First-principles data

La2PbHfO6 (lanthanum lead hafnium oxide) in R3 was studied in vdW-DF-C09 (remark: doubtful: it includes the strain energy of another functional's geometry), where its formation energy equals -3.27 eV/atom.
Within WC+SOC, the Cd-Pb compound Cd2Pb in Fm-3m (at the lattice parameters of Mg2Pb) is found to have a density of states within about 0.2 eV of the Fermi level of 0.265 states/eV per atom and a mean Fermi velocity of 9.453 10⁵ m/s.